Calculated properties

With phonons alone in r2SCAN, at 300 K, we obtain for SrMgAl [Imma, orthorhombic] a r2SCAN electron mean free path at room temperature, including any spin-orbit correction of 6.5 nm and an electron-phonon resistivity ρe-ph at room temperature of 23.96 uOhm cm.
With r2SCANh, we obtain for CdAl4P4Se [R3m, rhombohedral] a calculated minimum direct band gap of 3.25 eV, a calculated E_gap with SO coupling of 2.27 eV, a theoretical density of 3.23 g cm⁻³ and an energy relative to competing phases of 34 meV/atom.
Calculations on Ti4GaC2 [Cmcm, orthorhombic] with r2SCAN, Reuss's bound at 300 K yield a Reuss bulk modulus KR at room temperature (r2SCAN) of 171.6 GPa.
Calculations on K3GaP2 [Ibam, orthorhombic] with HSE06 yield a calculated energy band gap of 1.53 eV.
With r2SCAN+rVV10, we obtain for the (001) surface of ScTiAs [P4/nmm] a surface energy γ of 1.37 J/m2.
With r²SCAN, we obtain for Ba3Pd4Sb4 [C2/m, monoclinic] a theoretical density of 7.26 g cm⁻³, an energy relative to competing phases of -5 meV/atom, an energy of cohesion of 3.92 eV per atom and a DOS(EF) of 0.45 per eV per atom.
Calculations on trimagnesium dinitride [Ia-3, cubic] with the Wannier-Mott model (on r2SCAN's masses and permittivity) yield a Wannier-Mott exciton binding energy of 0.094 eV and an exciton Bohr radius (Wannier-Mott model) of 15.8 Å.
With r²SCAN, we obtain for the (0001) face of VFe3Si2 [P-3m1, trigonal] a surface energy γ of 1.82 J/m2.